Y2BiO2(103) deposited on ZnSb(001) by r2SCAN+rVV10 (remark: this method failed a lab check: work of separation) -> work of separation 0.67 J/m²
cubic CdSe(110) on PbO(100) by r2SCAN+rVV10 with HSE06 band edges -> valence offset (film less substrate) -0.46 eV, conduction offset (film less substrate) -1.97 eV
orthorhombic CsPbBr3(010) on Co3O4(100) by r2SCAN+rVV10 with HSE06 band edges -> valence offset (film less substrate) 2.20 eV
P63mc ZnO(10-10) on Fm-3m ZrO2(111) by r2SCAN+rVV10 with HSE06 band edges -> valence offset (film less substrate) 0.43 eV, conduction offset (film less substrate) -2.04 eV
TmTl(110) deposited on tetragonal YSi2(001) by r2SCAN+rVV10 -> work of separation 1.86 J/m², shortest distance across 2.66 Å, contact potential -0.55 eV
ThOTe(001) deposited on ThOS(001) by r2SCAN+rVV10 -> work of separation 0.67 J/m², shortest distance across 3.39 Å, interface dipole -0.33 eV
Pt(001) on top of Si3N4(0001) (α-silicon nitride type) by r2SCAN+rVV10 -> spacing 1.74 Å
V2AlC/GaN(0001) Schottky junction by r2SCAN with HSE06 band edges (remark: this method failed its lab check) -> electron barrier -0.25 eV, hole barrier 3.41 eV
Pd3P/AlGaN2(0001) Schottky junction by r2SCAN with HSE06 band edges (remark: this method failed its lab check) -> electron barrier 1.82 eV, hole barrier 2.36 eV
interface of Al0.6875In0.3125As with InP, coherently strained to (001)-oriented AlAs0.625Sb0.375 by HSE06 with spin–orbit coupling -> electron barrier from the first layer into the second -0.503 eV, hole barrier from the first layer into the second 0.122 eV, computed first layer's gap 1.774 eV, computed second layer's gap 1.393 eV
MoO3(100) on tetragonal BaTiO3(110) by r2SCAN+rVV10 with HSE06 band edges -> valence offset (film less substrate) -2.35 eV, conduction offset (film less substrate) -2.43 eV
Immm RbO(011) on I4/mmm Na2HgO2(001) by r2SCAN+rVV10 -> work of separation 0.24 J/m², shortest distance across 2.95 Å, interface dipole -0.31 eV
a-Ta2Ti2O9/monolayer MoS2 insulator-semiconductor interface by dielectric-dependent PBE0 (remark: a learned potential made the glass; this method failed its lab check) -> computed insulator gap 5.152 eV
ScAl3(111) on Bi2Se3(0001) by r2SCAN+rVV10 with HSE06 band edges (remark: this method failed a lab check: a barrier's change between two metals on one substrate) -> hole barrier 0.96 eV
interface of β-In0.5Al1.5O3 with β-Ga1.5Al0.5O3, coherently strained to (001)-oriented β-Ga2O3 by a dielectric-dependent hybrid with spin–orbit coupling (remark: this method failed a lab check: barrier for holes) -> hole barrier from the first layer into the second -0.323 eV
P21/c La2Si2O7(100) on P63/mmc BaAgSb(0001) by r2SCAN+rVV10 -> work of separation 1.23 J/m², shortest distance across 2.57 Å, interface dipole -0.24 eV
cubic CdSe(100) on Cu2ZnSiTe4(001) by r2SCAN+rVV10 with HSE06 band edges -> valence offset (film less substrate) -0.54 eV, conduction offset (film less substrate) -0.02 eV
Sb2Se3(100) on RuSi(110) by r2SCAN+rVV10 with HSE06 band edges -> valence offset (film less substrate) -0.45 eV, conduction offset (film less substrate) 0.19 eV
As2Te3(100) deposited on TiS2(0001) by r2SCAN+rVV10 -> work of separation 0.23 J/m², shortest distance across 3.19 Å, interface dipole -1.30 eV
SiC(110) (F-43m) deposited on NaMgF3(001) by r2SCAN+rVV10 -> work of separation 1.99 J/m², shortest distance across 1.74 Å, interface dipole 2.66 eV
YGe(010) deposited on Sb2Se3(101) by r2SCAN+rVV10 -> shortest distance across 2.77 Å, interface dipole -2.76 eV
ZrSi2/CdS(10-10) Schottky junction by DFT (r2SCAN) -> interface energy 0.36 J/m²
largely disordered CdPt on amorphous ZrO2 with 4.5 O/nm² between them by DFT (r2SCAN) (remark: a learned potential made the glass) -> work function of the parted electrode 5.231 eV
PdF4(110) deposited on ZnSnP2(101) by r2SCAN+rVV10 -> work of separation 3.38 J/m², shortest distance across 1.61 Å, interface dipole 3.60 eV
Ti2Ga/SiGe(100) Schottky junction by DFT (r2SCAN) -> interface energy 0.40 J/m²
Ti2N(210) deposited on AlAs(110) by r2SCAN+rVV10 -> shortest distance across 1.94 Å, interface dipole -0.46 eV
VH2(111) deposited on YScO3(100) by r2SCAN+rVV10 (remark: this method failed a lab check: work of separation) -> work of separation 1.06 J/m²
F-43m ZnS(110) on R-3m Bi2Te3(0001) by r2SCAN+rVV10 -> work of separation 0.26 J/m², shortest distance across 3.21 Å, interface dipole 0.35 eV
Pm-3m CoAl(110) on Pnma YScO3(001) by r2SCAN+rVV10 -> shortest distance across 1.82 Å, interface dipole 1.36 eV
Ru(0001) on top of Ca-terminated orthorhombic perovskite-type CaSnO3(010) by r2SCAN+rVV10 (remark: this method failed a lab check: a work of adhesion's change between two substrates) -> work of separation 1.21 J/m², work of adhesion (at most twice the metal's surface energy) 1.21 J/m², contact angle 129 degrees
Pt(001) on top of wurtzite-type BeO(11−20) by r2SCAN+rVV10 (remark: this method failed a lab check: a work of adhesion's change between two substrates) -> work of separation 0.81 J/m², work of adhesion (at most twice the metal's surface energy) 0.81 J/m², contact angle 132 degrees
I4/mmm MoSi2(101) on Ia-3 Y2O3(110) by r2SCAN+rVV10 (remark: this method failed a lab check: work of separation) -> work of separation 1.34 J/m²